DFT results

CrAuO2 (R-3m), fixed AuNiO2 cell by DFT-r2SCAN → average nearest-neighbor distance ⟨dNN⟩ 1.983 Å, ⟨d⟩ from the Cr site to its 6 NNs 1.963 Å
Ga2NAs (P3m1), biaxially strained by +1.5% in the (11-20) plane, cell otherwise fixed by DFT-r2SCAN → average nearest-neighbor distance ⟨dNN⟩ 2.127 Å, minimum first-shell distance around N 1.953 Å, first-shell N bond distance (max.) 2.184 Å
Re4S3Se5 (P3m1), fixed W4S3Se5 cell by r2SCAN+D3(BJ) → average nearest-neighbor distance ⟨dNN⟩ 2.445 Å, ⟨d⟩ from the Re site to its 6 NNs 2.465 Å
CuRuZrSc (F-43m), fixed ScZrRuIr cell by DFT-r2SCAN → average nearest-neighbor distance ⟨dNN⟩ 2.804 Å, ⟨d⟩ from the Cu site to its 8 NNs 2.804 Å
W3Mo2V (P4/mmm), fixed VNb2W3 cell by DFT-r2SCAN → average nearest-neighbor distance ⟨dNN⟩ 2.746 Å, ⟨d⟩ from the Mo site to its 14 NNs 2.941 Å
Al2SeSTe (Cc), on the lattice of Ga2SeSTe by DFT-r2SCAN → average nearest-neighbor distance ⟨dNN⟩ 2.376 Å, ⟨d⟩ from the Al site to its 4 NNs 2.423 Å
Zn3Ca2SrBa6 (Cmm2), biaxially strained by +3% in the (001) plane, cell otherwise fixed by DFT-r2SCAN → average nearest-neighbor distance ⟨dNN⟩ 3.572 Å, minimum first-shell distance around Ca 3.258 Å, first-shell Ca bond distance (max.) 3.376 Å
AuAgY2Ca2Te6 (Amm2), biaxially strained by +2% in the (001) plane, cell otherwise fixed by DFT-r2SCAN → average nearest-neighbor distance ⟨dNN⟩ 2.923 Å, minimum first-shell distance around Te 2.747 Å, first-shell Te bond distance (max.) 3.357 Å
MgHf2In (C2/m) by DFT-r2SCAN (remark: doubtful: the k-mesh, or the interpolation on it, may be too coarse) → average nearest-neighbor distance ⟨dNN⟩ 3.077 Å
LaAl2B2 (P-3m1), on the lattice of LaAl2C2 by DFT-r2SCAN → average nearest-neighbor distance ⟨dNN⟩ 2.236 Å, ⟨d⟩ from the B site to its 4 NNs 2.137 Å
FeSi2 (P4/mmm), +2% uniaxial strain along [001], other dimensions held by DFT-r2SCAN → average nearest-neighbor distance ⟨dNN⟩ 2.364 Å, minimum first-shell distance around Fe 2.364 Å, first-shell Fe bond distance (max.) 2.364 Å
Mg2Si2PSbAs2 (C2), biaxially strained by +3% in the (001) plane, cell otherwise fixed by DFT-r2SCAN → average nearest-neighbor distance ⟨dNN⟩ 2.440 Å, minimum first-shell distance around P 2.309 Å, first-shell P bond distance (max.) 2.591 Å
CuRh2Nb (P4/mmm), fixed ZrRh2Cu cell by DFT-r2SCAN → average nearest-neighbor distance ⟨dNN⟩ 2.716 Å, ⟨d⟩ from the Nb site to its 12 NNs 2.758 Å
tetragonal WSrO4 by DFT-r2SCAN → average nearest-neighbor distance ⟨dNN⟩ 1.927 Å, unit-cell parameter a 5.446 Å, c-axis length 11.94 Å, average distance between Sr and its 8 nearest neighbours 2.599 Å [observed: a = 5.4, c = 11.9 Å (tetragonal)]
SnTe (P42/mmc), on the lattice of PtTe by DFT-PBEsol → average nearest-neighbor distance ⟨dNN⟩ 2.593 Å, ⟨d⟩ from the Sn site to its 4 NNs 2.593 Å
BeCd4Te5 (R3m), uniaxially strained by +2% along [0001], zero transverse strain by DFT-r2SCAN → average nearest-neighbor distance ⟨dNN⟩ 2.739 Å, minimum first-shell distance around Te 2.450 Å, first-shell Te bond distance (max.) 2.860 Å
Ag4Au3 (Immm), uniaxially strained by +3.6% along [010], zero transverse strain by DFT-r2SCAN → average nearest-neighbor distance ⟨dNN⟩ 2.876 Å, minimum first-shell distance around Ag 2.876 Å, first-shell Ag bond distance (max.) 2.973 Å
ZrSc2CaO6 (R3), +2.4% shear deformation between [11-20] and [0001] by DFT-r2SCAN → average nearest-neighbor distance ⟨dNN⟩ 2.079 Å, minimum first-shell distance around O 2.032 Å, first-shell O bond distance (max.) 2.495 Å
AlGaN2 (R-3m), +4.5% shear deformation between [0001] and [1-100] by DFT-r2SCAN → average nearest-neighbor distance ⟨dNN⟩ 2.015 Å, minimum first-shell distance around Ga 2.039 Å, first-shell Ga bond distance (max.) 2.127 Å
ThCr2Si2-type SrCo2Si2 (I4/mmm), +1% biaxial strain in the (001) plane, other dimensions held by DFT-r2SCAN → average nearest-neighbor distance ⟨dNN⟩ 2.447 Å, minimum first-shell distance around Sr 3.227 Å, first-shell Sr bond distance (max.) 3.355 Å
BeMg2Se3 (Cc), fixed Mg2BeS3 cell by DFT-HSE06 → average nearest-neighbor distance ⟨dNN⟩ 2.237 Å, mean first-shell distance ⟨R⟩ for the Se site 2.144 Å
SnSrS2 (Cm), fixed SrSnSe2 cell by DFT-HSE06 → average nearest-neighbor distance ⟨dNN⟩ 2.723 Å, ⟨d⟩ from the S site to its 6 NNs 3.122 Å
NiZnSb2 (P-3m1), fixed AuNiSb2 cell by DFT-r2SCAN → average nearest-neighbor distance ⟨dNN⟩ 2.664 Å, ⟨d⟩ from the Zn site to its 8 NNs 2.843 Å
LiRbSO4 (F-43m), fixed CsLiSO4 cell by DFT-HSE06 → average nearest-neighbor distance ⟨dNN⟩ 1.790 Å, ⟨d⟩ from the Rb site to its 16 NNs 3.308 Å
AuGaIn2O6 (P-1), fixed ScIn2AuO6 cell by DFT-r2SCAN → average nearest-neighbor distance ⟨dNN⟩ 2.042 Å, ⟨d⟩ from the Ga site to its 6 NNs 2.077 Å
Zn2Hg2MgTe5 (R3m), fixed CdHg2Zn2Te5 cell by DFT-r2SCAN → average nearest-neighbor distance ⟨dNN⟩ 2.730 Å, ⟨d⟩ from the Mg site to its 4 NNs 2.786 Å
CoPtO2 (R-3m), +1.5% shear deformation between [0001] and [11-20] by DFT-r2SCAN → average nearest-neighbor distance ⟨dNN⟩ 1.919 Å, minimum first-shell distance around Co 1.892 Å, first-shell Co bond distance (max.) 1.897 Å
TaNiO4 (F222), fixed FeTaO4 cell by DFT-r2SCAN → average nearest-neighbor distance ⟨dNN⟩ 1.976 Å, ⟨d⟩ from the Ni site to its 6 NNs 2.014 Å
In3GaAs4 (P-3m1), +3% shear deformation between [1-100] and [0001] by DFT-r2SCAN → average nearest-neighbor distance ⟨dNN⟩ 2.757 Å, minimum first-shell distance around In 2.810 Å, first-shell In bond distance (max.) 2.917 Å
RhIr5Si4 (C2/m), biaxially strained by +3.6% in the (001) plane, cell otherwise fixed by DFT-r2SCAN → average nearest-neighbor distance ⟨dNN⟩ 2.453 Å, minimum first-shell distance around Ir 2.417 Å, first-shell Ir bond distance (max.) 3.058 Å
Pb3GeS3Se (Pmmm), fixed SnPb3S3Se cell by DFT-r2SCAN → average nearest-neighbor distance ⟨dNN⟩ 2.949 Å, ⟨d⟩ from the Ge site to its 6 NNs 2.923 Å
SnPbBa2Se3S (Pm), fixed Ba2CaSnSe3S cell by DFT-PBEsol → average nearest-neighbor distance ⟨dNN⟩ 3.016 Å, ⟨d⟩ from the Pb site to its 6 NNs 3.050 Å